Relaxed structures from a DFT study of these cases:
- W on Zn's site with added H near the interface of amorphous HfO2 on amorphous InGaZn4O7
- W on Zn's site near the interface of amorphous HfO2 on amorphous InGaZn4O7

They can include metastable forms and reference structures, such as a clean host or a free molecule. Learned potentials proposed many of the starting structures, and made any amorphous part.

A periodic cell (Ga11Hf40In11O157WZn43), relaxed in r2SCAN:
263
Lattice="11 0 0 0 11 0 0 0 26.5684" pbc="T T T"
O 4.38 8.603 0.091
O 10.938 7.104 0.545
O 2.936 6.449 0.635
In 1.492 2.519 0.832
O 6.749 8.951 0.912
O 9.695 9.48 0.874
Zn 0.1 10.802 1.041
Zn 7.319 7.098 1.105
O 1.871 9.982 1.226
O 6.167 5.533 1.287
Zn 5.904 1.775 1.431
O 1.282 4.47 1.445
Zn 2.84 8.358 1.407
O 5.176 10.964 1.493
In 7.969 10.486 1.598
Zn 4.42 5.984 1.931
O 10.866 1.565 1.992
Zn 3.314 0.042 2.065
Zn 10.149 7.91 2.163
O 7.796 1.431 2.278
O 2.627 1.825 2.444
Zn 5.504 9.139 2.514
O 5.415 3.218 2.576
O 8.923 4.125 2.562
Zn 6.944 4.34 2.638
Ga 9.299 2.361 2.714
O 8.405 7.238 2.756
O 4.197 7.787 2.801
Zn 1.474 5.161 3.195
O 3.461 5.38 3.538
O 0.107 6.5 3.587
O 7.022 9.938 3.575
Zn 0.972 1.818 3.707
In 3.736 3.183 3.716
O 10.239 9.164 3.859
O 3.982 10.547 3.926
In 9.072 5.671 4.054
Zn 5.771 0.213 4.393
O 1.712 3.502 4.384
Zn 8.184 8.641 4.401
O 9.933 1.873 4.453
Ga 3.584 7.025 4.521
O 2.168 8.369 4.482
O 7.147 4.819 4.552
Zn 10.099 10.94 4.634
Ga 0.392 7.944 4.707
O 5.01 2.011 5.01
O 1.238 0.274 5.081
Ga 2.725 10.034 5.102
Zn 6.404 3.29 5.384
O 8.278 7.161 5.619
O 5.061 7.356 5.588
O 10.063 4.931 5.815
Zn 1.042 4.622 5.863
O 2.364 6.083 6.041
Zn 6.546 6.111 5.968
Zn 9.534 3.039 6.053
O 8.898 10.398 6.058
O 6.005 10.823 6.418
O 0.099 7.911 6.519
Ga 1.138 1.267 6.669
O 7.759 2.391 6.7
O 5.421 4.472 6.74
Zn 5.362 8.927 6.678
Zn 4.639 1.291 6.753
O 3.298 9.482 6.806
Ga 7.705 0.491 6.919
O 0.404 2.919 6.867
Zn 3.782 5.314 7.131
In 9.482 6.513 7.259
Zn 2.059 7.691 7.338
Zn 10.18 9.538 7.253
O 2.821 1.087 7.421
O 0.125 0.205 7.809
O 7.692 5.471 7.947
In 6.59 3.639 8.343
O 6.38 8.319 8.304
O 3.65 6.936 8.382
O 5.212 2.02 8.496
Ga 2.709 10.393 8.452
Zn 0.617 3.796 8.632
O 2.589 4.089 8.61
O 10.729 5.537 8.727
O 9.358 8.367 8.653
O 7.817 0.277 8.766
O 1.525 8.977 8.779
Zn 3.309 2.358 9.158
Zn 4.613 8.325 9.332
Zn 5.83 0.466 9.416
Ga 0.361 0.819 9.543
In 6.729 6.443 9.514
O 4.296 10.234 9.524
O 10.777 2.499 9.833
In 7.649 9.313 9.758
O 2.185 0.666 9.901
O 5.293 4.921 9.877
In 3.213 5.572 9.975
In 10.881 8.78 10.063
O 7.26 3.174 10.436
Ga 10.196 5.738 10.43
Zn 8.088 1.429 10.498
O 5.927 7.929 10.816
O 10.699 10.695 10.786
O 8.395 6.112 10.874
O 3.871 2.365 11.091
O 0.413 7.03 11.136
O 6.843 10.981 11.082
Zn 5.443 3.528 11.318
O 8.908 8.846 11.424
O 2.453 8.876 11.448
In 3.594 0.125 11.494
Zn 8.279 4.267 11.68
O 10.286 4.436 11.724
Zn 10.703 2.523 11.774
W 2.196 7.219 11.962
Zn 9.387 10.571 12.208
O 9.023 1.548 12.299
Zn 2.573 2.932 12.409
O 2.009 4.949 12.509
Zn 8.375 7.352 12.514
Ga 5.341 8.063 12.581
O 3.877 6.886 12.658
O 4.818 9.808 12.663
Zn 6.477 10.852 12.993
O 0.965 1.911 13.091
O 5.142 4.057 13.208
Zn 0.213 5.325 13.239
O 3.736 0.971 13.471
O 6.649 7.11 13.466
O 8.166 4.138 13.618
O 1.38 7.235 13.66
Zn 3.53 5.089 13.829
O 9.656 6.62 13.85
O 6.557 1.65 13.853
Ga 8.284 2.306 13.896
O 10.239 10.016 13.872
Zn 0.903 0.109 13.978
Zn 6.479 5.148 13.986
O 2.953 3.22 14.431
Zn 10.691 8.183 14.402
O 7.221 9.641 14.352
Zn 4.086 10.336 14.616
Hf 4.811 2.272 14.707
O 10.797 4.254 14.846
O 4.576 8.36 14.89
O 2.119 9.842 14.883
Hf 1.143 2.816 15.105
O 9.32 1.537 15.208
Hf 2.604 7.844 15.421
Hf 8.796 10.355 15.432
Hf 9.206 5.349 15.473
O 3.04 5.878 15.544
Hf 6.544 7.919 15.594
O 7.22 5.937 15.656
O 0.968 1.012 15.792
O 4.787 0.732 16.064
O 5.066 3.828 16.069
O 0.659 7.785 16.098
O 8.577 8.316 16.092
O 8.181 3.798 16.278
O 7.591 0.453 16.624
O 10.378 9.962 16.591
O 1.857 3.435 16.887
Hf 1.383 10.376 16.999
O 5.338 6.57 17.063
O 5.988 9.111 17.136
Hf 3.391 4.76 17.224
O 9.787 6.041 17.245
O 2.898 8.833 17.18
Hf 8.754 2.103 17.259
Hf 6.567 4.716 17.423
Hf 10.218 8.033 17.532
Hf 5.858 0.108 17.725
O 10.226 3.516 18.11
O 2.02 0.787 18.192
Hf 4.481 7.953 18.225
O 10.168 1.007 18.299
O 7.232 2.847 18.351
O 2.999 6.322 18.458
Hf 0.901 2.363 18.575
O 4.88 4.29 18.56
O 0.451 9.402 18.648
O 7.629 5.822 18.781
O 8.809 8.674 18.922
O 4.66 9.932 18.965
O 7.457 0.274 19.082
Hf 9.515 5.127 19.248
O 5.087 1.517 19.255
O 2.296 3.855 19.284
O 0.291 6.892 19.337
Hf 9.328 10.628 19.616
O 5.609 7.464 19.855
Hf 4.166 3.243 20.142
Hf 1.798 5.692 20.189
Hf 7.652 7.721 20.299
Hf 7.178 1.999 20.366
O 8.62 3.655 20.409
Hf 1.065 8.798 20.445
O 0.601 2.013 20.54
O 2.382 10.337 20.647
Hf 4.336 10.987 20.596
O 10.915 4.695 20.759
O 2.69 7.579 20.792
O 8.969 1.152 20.861
O 8.954 6.426 20.956
O 5.881 3.438 21.136
O 10.848 10.351 21.07
O 3.326 1.688 21.227
O 3.548 4.989 21.27
O 8.326 9.528 21.285
O 6.139 0.54 21.47
Hf 9.99 2.764 21.607
Hf 4.684 7.363 21.712
Hf 1.564 0.757 21.905
O 4.717 9.442 21.893
O 10.948 7.958 22.07
O 6.711 7.977 22.165
O 1.376 5.878 22.362
Hf 10.165 5.926 22.54
O 7.837 2.54 22.673
O 5.751 5.883 22.655
Hf 6.603 10.029 22.716
O 1.655 3.13 22.893
Hf 9.921 9.86 22.902
O 10.793 1.143 22.97
Hf 6.519 4.067 23.008
O 1.52 9.713 23.057
O 10.27 3.955 23.232
Hf 2.869 4.561 23.179
O 3.599 7.35 23.411
O 8.256 5.477 23.465
Hf 1.562 7.683 23.457
O 4.596 3.457 23.628
O 8.289 10.878 23.56
O 2.362 0.931 23.826
O 8.863 8.233 23.766
Hf 7.099 7.079 24.109
O 5.722 0.591 24.237
Hf 0.488 2.442 24.522
O 10.951 6.719 24.478
O 6.099 8.899 24.498
Hf 7.739 1.482 24.665
O 2.436 5.668 24.826
O 10.724 9.721 24.819
Hf 4.058 1.849 24.858
Zn 9.11 4.133 24.94
O 7.162 3.555 24.989
O 9.516 2.089 25.14
Hf 1.825 10.396 25.1
O 5.596 6.091 25.248
O 2.094 8.362 25.299
O 2.382 2.944 25.523
Hf 3.903 7.124 25.478
O 10.961 4.105 25.737
Hf 9.839 8.097 25.663
O 3.669 0.02 25.786
O 8.175 7.003 25.911
O 0.801 0.915 26.049
Hf 5.564 10.168 26.066
O 7.297 0.357 26.308
Zn 5.887 4.372 26.277
O 5.078 2.585 26.386
Hf 1.078 5.642 26.392

A periodic cell (Ga11Hf40In11O157WZn43), relaxed in r2SCAN:
263
Lattice="11 0 0 0 11 0 0 0 26.5684" pbc="T T T"
O 4.391 8.613 0.094
O 10.946 7.114 0.537
O 2.945 6.465 0.638
In 1.496 2.524 0.845
O 6.762 8.968 0.9
O 9.704 9.493 0.864
Zn 0.112 10.81 1.044
Zn 7.327 7.111 1.102
O 1.88 9.993 1.246
O 6.171 5.545 1.285
Zn 5.895 1.797 1.449
Zn 2.85 8.371 1.399
O 1.287 4.479 1.463
O 5.173 10.981 1.491
In 7.979 10.506 1.587
Zn 4.42 5.978 1.929
O 10.872 1.573 1.997
Zn 3.314 0.058 2.086
Zn 10.158 7.925 2.155
O 7.798 1.452 2.266
O 2.626 1.844 2.469
O 8.933 4.142 2.546
Zn 5.518 9.16 2.489
O 5.413 3.243 2.6
Zn 6.955 4.357 2.634
Ga 9.303 2.376 2.705
O 8.414 7.25 2.75
O 4.225 7.799 2.804
Zn 1.458 5.151 3.228
O 3.448 5.401 3.54
O 0.113 6.52 3.581
O 7.024 9.954 3.564
Zn 0.97 1.844 3.728
In 3.735 3.2 3.748
O 10.246 9.183 3.85
O 3.975 10.551 3.938
In 9.097 5.681 4.043
Zn 5.765 0.216 4.394
O 9.932 1.895 4.448
O 1.715 3.518 4.433
Zn 8.205 8.673 4.39
Ga 3.563 7.065 4.476
O 2.161 8.399 4.467
O 7.176 4.825 4.552
Zn 10.106 10.96 4.629
Ga 0.389 7.959 4.709
O 5.007 2.009 5.02
O 1.226 0.292 5.101
Ga 2.715 10.059 5.119
Zn 6.403 3.295 5.367
O 8.298 7.188 5.607
O 4.992 7.271 5.685
O 10.077 4.947 5.819
Zn 9.52 3.06 6.042
Zn 1.078 4.622 5.957
Zn 6.636 6.107 5.982
O 8.883 10.406 6.029
O 2.346 6.125 6.07
O 5.989 10.814 6.408
O 0.082 7.934 6.519
Ga 1.119 1.273 6.702
O 7.744 2.4 6.687
O 5.404 4.462 6.715
Zn 5.334 8.934 6.715
Zn 4.634 1.295 6.768
O 3.288 9.48 6.816
Ga 7.686 0.498 6.898
O 0.367 2.916 6.908
Zn 4.051 5.743 6.96
Zn 10.143 9.551 7.248
In 9.474 6.52 7.264
O 2.81 1.077 7.427
Zn 2.011 7.716 7.357
O 0.101 0.197 7.826
O 7.636 5.519 7.921
In 6.547 3.657 8.337
O 6.343 8.322 8.328
O 3.626 6.984 8.428
O 5.189 2.022 8.51
Ga 2.706 10.407 8.472
O 7.822 0.274 8.731
Zn 0.387 3.683 8.738
O 10.643 5.497 8.74
O 9.343 8.373 8.65
O 1.513 8.997 8.797
O 2.297 3.936 8.955
Zn 3.291 2.332 9.198
Zn 4.598 8.364 9.407
Zn 5.862 0.535 9.503
In 6.697 6.441 9.547
O 4.293 10.284 9.55
Ga 0.312 0.767 9.576
In 7.633 9.325 9.755
O 2.137 0.693 9.918
O 10.396 2.325 9.852
O 5.253 4.906 9.864
In 3.145 5.532 9.944
In 10.859 8.766 10.074
Zn 8.282 1.492 10.367
O 7.266 3.17 10.41
Ga 10.178 5.756 10.453
O 8.374 6.092 10.893
O 5.932 7.942 10.851
O 10.757 10.649 10.877
O 6.962 0.025 11.071
O 3.923 2.299 11.128
O 0.416 7.029 11.136
Zn 5.461 3.51 11.312
O 8.901 8.827 11.412
O 2.478 8.892 11.441
In 3.555 0.119 11.523
Zn 8.285 4.237 11.677
O 10.31 4.415 11.706
Zn 10.679 2.496 11.807
W 2.22 7.229 11.945
Zn 9.339 10.563 12.207
O 9.013 1.538 12.333
Zn 2.588 2.95 12.375
O 2.041 4.941 12.47
Zn 8.368 7.35 12.52
O 3.891 6.884 12.636
Ga 5.345 8.086 12.631
O 4.856 9.843 12.641
Zn 6.514 10.874 12.962
O 0.991 1.904 13.061
O 5.155 4.053 13.2
Zn 0.244 5.321 13.222
O 3.71 0.951 13.511
O 6.657 7.102 13.48
O 8.177 4.131 13.615
O 1.379 7.194 13.64
Zn 3.546 5.088 13.811
O 9.659 6.611 13.844
Zn 0.909 0.09 13.943
O 6.553 1.648 13.868
Ga 8.282 2.299 13.912
O 10.235 10.005 13.865
Zn 6.489 5.14 13.986
O 7.236 9.642 14.335
O 2.958 3.229 14.413
Zn 10.704 8.174 14.378
Zn 4.102 10.328 14.619
Hf 4.804 2.265 14.706
O 10.815 4.239 14.819
O 4.592 8.354 14.838
O 2.122 9.816 14.848
Hf 1.157 2.8 15.086
O 9.329 1.533 15.223
Hf 2.608 7.833 15.401
Hf 8.803 10.35 15.428
Hf 9.219 5.327 15.455
O 3.057 5.87 15.531
Hf 6.559 7.91 15.596
O 7.236 5.928 15.657
O 0.985 0.989 15.757
O 4.783 0.735 16.075
O 5.067 3.826 16.069
O 0.669 7.778 16.082
O 8.573 8.321 16.1
O 8.185 3.784 16.272
O 7.591 0.447 16.621
O 10.388 9.954 16.589
O 1.861 3.42 16.873
Hf 1.394 10.366 16.975
O 5.354 6.584 17.05
O 2.92 8.832 17.148
O 5.976 9.117 17.119
Hf 3.394 4.748 17.211
O 9.797 6.034 17.222
Hf 8.755 2.095 17.263
Hf 6.578 4.717 17.419
Hf 10.229 8.025 17.523
Hf 5.859 0.109 17.718
O 10.232 3.514 18.109
O 2.017 0.78 18.173
Hf 4.484 7.952 18.218
O 10.176 1.003 18.298
O 7.236 2.858 18.354
O 3.001 6.32 18.436
Hf 0.907 2.359 18.569
O 4.886 4.301 18.554
O 0.489 9.376 18.63
O 7.645 5.829 18.773
O 8.826 8.677 18.921
O 4.666 9.931 18.965
O 7.464 0.29 19.077
Hf 9.534 5.135 19.238
O 5.089 1.524 19.25
O 2.303 3.857 19.269
O 0.277 6.866 19.317
Hf 9.325 10.635 19.615
O 5.619 7.464 19.847
Hf 4.172 3.251 20.135
Hf 1.805 5.697 20.173
Hf 7.662 7.721 20.292
Hf 7.186 2.012 20.366
O 8.629 3.665 20.408
Hf 1.079 8.812 20.439
O 0.613 2.021 20.538
O 2.388 10.349 20.638
Hf 4.344 10.996 20.591
O 10.926 4.696 20.76
O 2.702 7.588 20.759
O 8.976 1.16 20.862
O 8.962 6.43 20.954
O 5.884 3.446 21.135
O 10.855 10.362 21.059
O 3.332 1.697 21.225
O 3.554 5.001 21.255
O 8.33 9.536 21.281
O 6.147 0.545 21.466
Hf 9.999 2.774 21.602
Hf 4.69 7.373 21.702
Hf 1.573 0.766 21.902
O 4.72 9.449 21.891
O 10.953 7.973 22.064
O 6.717 7.984 22.158
O 1.383 5.899 22.352
Hf 10.175 5.93 22.531
O 7.84 2.549 22.67
O 5.753 5.893 22.65
Hf 6.608 10.036 22.712
O 1.673 3.16 22.907
Hf 9.922 9.871 22.892
O 10.805 1.155 22.967
Hf 6.525 4.077 23.005
O 1.54 9.728 23.046
O 10.278 3.963 23.23
Hf 2.886 4.594 23.173
O 3.593 7.338 23.397
O 8.261 5.486 23.462
Hf 1.558 7.699 23.458
O 4.602 3.474 23.634
O 8.293 10.889 23.553
O 2.365 0.954 23.825
O 8.861 8.25 23.764
Hf 7.104 7.088 24.103
O 5.725 0.605 24.236
Hf 0.5 2.456 24.522
O 10.953 6.73 24.471
O 6.092 8.907 24.492
Hf 7.746 1.494 24.66
O 2.44 5.676 24.836
O 10.738 9.721 24.801
Hf 4.062 1.868 24.863
Zn 9.118 4.144 24.938
O 7.168 3.566 24.987
O 9.524 2.1 25.134
Hf 1.832 10.413 25.089
O 5.599 6.103 25.243
O 2.11 8.381 25.293
O 2.387 2.948 25.544
Hf 3.908 7.139 25.472
O 10.967 4.115 25.74
Hf 9.843 8.106 25.656
O 3.674 0.031 25.78
O 8.18 7.011 25.906
O 0.805 0.92 26.049
Hf 5.569 10.183 26.058
O 7.304 0.365 26.298
Zn 5.895 4.386 26.272
O 5.085 2.599 26.394
Hf 1.086 5.645 26.404

A periodic cell (Ga11Hf40In11O157WZn43, charge +3, net moment 1 μB), relaxed in r2SCAN:
263
Lattice="11 0 0 0 11 0 0 0 26.5684" pbc="T T T"
O 4.398 8.596 0.135
O 2.952 6.465 0.639
O 10.978 7.097 0.554
In 1.565 2.464 0.838
O 6.801 8.955 0.889
O 9.742 9.475 0.898
Zn 0.195 10.761 1.031
Zn 7.338 7.077 1.067
O 6.172 5.526 1.31
Zn 5.896 1.754 1.419
Zn 2.828 8.352 1.379
O 1.349 4.431 1.459
In 8.011 10.506 1.55
O 5.147 10.94 1.6
O 1.827 9.911 1.655
Zn 4.413 5.987 1.917
O 10.902 1.551 1.994
Zn 10.195 7.904 2.162
O 7.816 1.41 2.312
Zn 3.32 10.973 2.283
Zn 5.564 9.103 2.443
O 2.649 1.8 2.507
O 5.44 3.184 2.625
O 8.917 4.103 2.611
Zn 6.945 4.331 2.647
Ga 9.331 2.341 2.689
O 8.447 7.193 2.746
O 4.252 7.793 2.831
Zn 1.488 5.129 3.209
O 3.468 5.397 3.589
O 7.047 9.914 3.585
Zn 0.988 1.788 3.719
In 3.744 3.182 3.727
O 0.116 6.447 3.682
O 10.228 9.106 3.975
In 9.075 5.631 4.078
O 3.944 10.526 4.191
Zn 8.168 8.536 4.28
Zn 5.772 0.185 4.358
O 9.959 1.863 4.444
O 1.725 3.468 4.439
Ga 3.673 7.057 4.488
O 7.119 4.844 4.593
O 2.193 8.27 4.647
Zn 10.094 10.927 4.604
Ga 0.398 7.889 4.792
O 5.029 2.005 5.034
O 1.207 0.229 5.157
Ga 2.655 9.956 5.288
Zn 6.352 3.327 5.398
O 8.271 7.164 5.64
O 5.015 7.367 5.718
Zn 1.002 4.545 5.898
O 10.032 4.872 5.874
Zn 9.524 2.968 6.041
Zn 6.516 6.1 6.022
O 2.311 5.923 6.244
O 9.011 10.645 6.183
O 6.003 10.796 6.415
O 0.124 7.905 6.645
Ga 1.173 1.199 6.733
Zn 4.625 1.26 6.744
O 7.726 2.435 6.741
Zn 5.53 8.926 6.668
O 5.379 4.51 6.831
Ga 7.646 0.546 6.968
O 0.355 2.8 6.97
O 2.918 9.361 7.082
Zn 10.108 9.517 7.213
In 9.45 6.484 7.27
Zn 3.697 5.205 7.374
Zn 2.074 7.529 7.376
O 2.858 1.086 7.491
O 7.65 5.514 7.991
O 0.474 10.921 7.974
In 6.611 3.657 8.363
O 6.24 8.314 8.371
O 5.222 2.061 8.455
O 9.147 8.385 8.571
Ga 2.523 10.398 8.634
Zn 0.604 3.85 8.666
O 10.739 5.61 8.742
O 7.669 0.279 8.783
O 2.562 4.098 8.828
O 3.427 6.84 8.757
Zn 3.315 2.34 9.156
Zn 5.726 0.593 9.534
Zn 4.505 8.318 9.464
Ga 0.295 0.917 9.584
In 6.722 6.485 9.58
O 4.203 10.265 9.608
O 1.642 8.929 9.737
O 10.689 2.586 9.838
In 7.429 9.393 9.852
O 2.082 0.762 10.006
O 5.34 4.942 10.018
In 10.488 8.902 10.027
In 3.301 5.428 10.336
O 7.365 3.167 10.386
Ga 10.212 5.844 10.442
Zn 8.219 1.387 10.467
O 10.106 10.897 10.465
O 8.41 6.133 10.869
O 6.004 8.009 10.875
O 4.029 2.294 11.032
O 6.793 0.098 11.116
O 0.272 7.258 11.172
Zn 5.601 3.433 11.364
O 8.794 8.916 11.435
In 3.568 0.202 11.542
O 3.553 7.414 11.62
Zn 8.386 4.278 11.656
O 10.45 4.577 11.729
W 1.871 8.259 11.684
Zn 10.724 2.644 11.819
O 2.369 4.82 12.116
O 1.766 9.937 12.242
O 9.046 1.633 12.316
Zn 9.36 10.644 12.278
Zn 2.694 2.788 12.424
Zn 8.286 7.396 12.539
Ga 5.166 8.082 12.63
O 4.782 9.884 12.635
O 0.999 1.936 13.041
Zn 6.458 10.884 13.027
Zn 0.503 5.586 13.101
O 5.15 4.09 13.154
O 6.538 7.06 13.393
O 1.561 7.412 13.445
O 3.722 1.066 13.463
O 8.199 4.159 13.559
Zn 3.511 5.079 13.748
O 6.561 1.703 13.836
O 9.649 6.7 13.777
Zn 0.968 0.094 13.938
Ga 8.299 2.335 13.932
O 10.248 10.036 13.851
Zn 6.489 5.122 14.007
Zn 10.74 8.201 14.324
O 7.274 9.627 14.265
O 2.948 3.273 14.41
O 10.97 4.414 14.633
O 4.529 8.237 14.579
Zn 4.06 10.372 14.607
Hf 4.827 2.315 14.718
O 2.166 9.87 14.963
Hf 1.139 2.845 15.075
O 9.377 1.558 15.196
Hf 9.283 5.343 15.354
O 3.056 5.862 15.431
Hf 2.579 7.826 15.373
Hf 8.823 10.319 15.445
Hf 6.557 7.899 15.529
O 7.287 5.952 15.601
O 0.993 1.025 15.752
O 4.782 0.747 16.013
O 5.111 3.88 16.004
O 0.645 7.672 15.978
O 8.528 8.347 16.106
O 8.239 3.788 16.181
O 7.605 0.458 16.57
O 10.443 9.901 16.559
O 1.862 3.466 16.847
O 5.359 6.615 16.969
O 5.886 9.153 16.969
Hf 1.429 10.398 16.986
O 9.78 6.019 17.143
O 2.94 8.816 17.119
Hf 8.79 2.113 17.23
Hf 3.405 4.791 17.177
Hf 6.626 4.739 17.376
Hf 10.267 7.984 17.513
Hf 5.867 0.126 17.68
O 10.241 3.512 18.07
O 2.06 0.817 18.173
Hf 4.5 7.968 18.182
O 10.198 0.98 18.263
O 7.261 2.888 18.292
O 3.008 6.345 18.39
Hf 0.924 2.38 18.549
O 4.907 4.322 18.487
O 0.586 9.29 18.607
O 7.665 5.846 18.728
O 8.866 8.675 18.905
O 4.716 9.942 18.94
O 7.467 0.303 19.029
O 5.122 1.546 19.206
O 2.307 3.888 19.241
Hf 9.554 5.152 19.201
O 0.214 6.749 19.212
Hf 9.314 10.645 19.6
O 5.63 7.469 19.823
Hf 4.189 3.291 20.093
Hf 1.784 5.703 20.158
Hf 7.186 2.032 20.319
Hf 7.673 7.736 20.281
O 8.63 3.665 20.38
O 0.591 2.056 20.515
Hf 1.124 8.885 20.469
Hf 4.37 0.03 20.56
O 2.409 10.406 20.622
O 2.688 7.583 20.747
O 8.959 1.167 20.846
O 10.909 4.703 20.773
O 8.945 6.423 20.941
O 10.845 10.389 21.032
O 5.897 3.462 21.11
O 3.346 1.747 21.155
O 3.549 4.999 21.241
O 8.326 9.546 21.266
O 6.157 0.568 21.451
Hf 9.971 2.784 21.598
Hf 4.697 7.379 21.685
Hf 1.586 0.843 21.865
O 4.724 9.462 21.854
O 10.956 7.951 22.033
O 6.717 7.995 22.157
O 1.385 5.88 22.348
Hf 10.166 5.928 22.509
O 7.856 2.558 22.681
O 5.753 5.901 22.656
Hf 6.592 10.048 22.702
O 1.667 3.118 22.897
Hf 9.922 9.872 22.871
O 10.829 1.145 22.983
Hf 6.52 4.079 22.99
O 1.513 9.702 22.965
O 10.277 3.954 23.244
Hf 2.878 4.569 23.154
O 3.597 7.349 23.381
Hf 1.559 7.675 23.438
O 8.259 5.483 23.456
O 4.6 3.468 23.63
O 8.289 10.878 23.562
O 2.497 0.908 23.73
O 8.872 8.241 23.76
Hf 7.108 7.091 24.092
O 5.714 0.599 24.243
Hf 0.455 2.484 24.532
O 10.974 6.724 24.477
O 6.066 8.909 24.503
Hf 7.742 1.498 24.65
O 2.456 5.674 24.829
O 10.754 9.709 24.78
Hf 4.074 1.854 24.855
Zn 9.089 4.165 24.937
Hf 1.839 10.424 24.949
O 7.151 3.56 24.985
O 9.511 2.087 25.167
O 5.612 6.115 25.262
O 2.142 8.423 25.267
O 2.357 2.929 25.512
Hf 3.919 7.148 25.453
Hf 9.872 8.088 25.64
O 3.645 0.017 25.812
O 10.933 4.126 25.757
O 8.207 6.995 25.898
O 0.849 0.87 26.039
Hf 5.54 10.173 26.065
O 7.235 0.411 26.337
Zn 5.877 4.382 26.263
O 5.049 2.605 26.421
Hf 1.1 5.615 26.399
